Ti4Ni2P3 (Amm2) | r²SCAN+rVV10 | volume: 13.0 Å³/atom
Sc4Mn4SiGe3 (Pm) | MACE-MPA-0 (machine-learned potential) (remark: not the ground state) | formation energy: -0.60 eV/atom
tetragonal ZnPd4Sr2Si3 (P-4m2, no. 115), Ga substituting for Si (5-fold site), doped with 16.7% gallium | revTPSS | density of states within about 0.4 eV of the Fermi level: 0.510 states/eV per atom
monoclinic RbCsSb2S4 (C2, no. 5), (100) slab, 11.8 Å slab | PET-OMat-S+D3(BJ) (machine-learned potential) | surface energy: 0.31 J/m2